We ran r2SCAN meta-GGA on Bi12SnO20 (I23) (-1.2% uniaxial strain along [111]) and found that its cell volume per atom is 16.3 Å³/atom.